{"compound": "orthorhombic V2Si", "space_group": "Pnma", "system": "non-spin-polarized", "method": "DFT-r2SCAN", "energy of formation [eV/atom]": -0.54}
{"compound": "ZnScGaO4", "space_group": "R3m", "method": "DD-r2SCANH with spin-orbit coupling", "calculated band gap [eV]": 5.24}